Simulation summary

Sc₇HfZr₄ (space group P2/m, monoclinic) by r²SCAN -> average atomic basin volume of scandium from Bader analysis 17.0 Å³, average atomic basin volume of hafnium from Bader analysis 30.9 Å³, average atomic basin volume of zirconium from Bader analysis 32.9 Å³
K₂AcUSe₄ (space group P2/m, monoclinic) by r2SCAN+rVV10 -> average atomic basin volume of potassium from Bader analysis 21.9 Å³, average atomic basin volume of actinium from Bader analysis 25.8 Å³, average atomic basin volume of uranium from Bader analysis 23.5 Å³, average atomic basin volume of selenium from Bader analysis 41.1 Å³
La2ZnTi2O8 (space group P-4m2) by r²SCAN -> average atomic basin volume of lanthanum from Bader analysis 17.2 Å³, average atomic basin volume of zinc from Bader analysis 11.8 Å³, average atomic basin volume of titanium from Bader analysis 7.3 Å³, average atomic basin volume of oxygen from Bader analysis 14.0 Å³
CaNi₃Ge₂ (space group P6/mmm, hexagonal) by r²SCAN -> average atomic basin volume of calcium from Bader analysis 13.0 Å³, average atomic basin volume of nickel from Bader analysis 14.7 Å³, average atomic basin volume of germanium from Bader analysis 15.9 Å³